ωB97M-V//PBE0-D3(BJ) run on gas-phase reaction B(NEtMe)3 + HF → BF(NEtMe)2 + HNEtMe (remark: not checked against measurements) finished: reaction enthalpy change, ΔH_rxn (298 K) = -64.1 kJ/mol, ΔG_rxn at 298 K and 1 bar = -80 kJ/mol, ΔG_rxn at 500 K and 1 bar = -91 kJ/mol, ΔG_rxn at 700 K and 1 bar = -102 kJ/mol